DFT-r2SCAN run on CsPH2 (P21/m) finished: enthalpy of formation = -0.37 eV/atom